First-principles data

At the PBEsol level, rhombohedral Ge2 O7 Pb3 [R-3c] shows a Debye characteristic temperature from elastic data of 157.9 K. At the HSE12s level, rhombohedral S2 Sc1 Sr1 [R-3m] (fixed CaScS2 cell) shows a Debye characteristic temperature from elastic data of 477.3 K.